Simulation summary

Calculations on the surface reaction Ru(CH₃C(O)CHC(CH₂)O)_ads → Ru_ads + CH₃C(O)CHC(CH₂)O_ads on Ru(0001) with r2SCAN+rVV10//rev-vdW-DF2 (remark: this method puts whole depositions too far uphill) yield a reaction energy for separately adsorbed reactants and products of -0.10 eV.